{"formula": "Li8Mn3Si4O15", "sg": "C2", "xc": "r²SCAN+U", "total magnetic moment per atom [μB/atom]": 0.00}
{"formula": "LiTiCoGe", "sg": "F-43m", "xc": "r2SCAN meta-GGA", "calculated band gap [eV]": 1.41}
{"formula": "rock-salt tin monophosphide", "sg": "Fm-3m", "xc": "r²SCAN+rVV10", "volume [Å3/atom]": 21.2}
{"formula": "LiAg3Hg2Ge2Te8", "sg": "P-4", "xc": "r²SCAN+rVV10", "total magnetic moment per atom [μB/atom]": 0.00}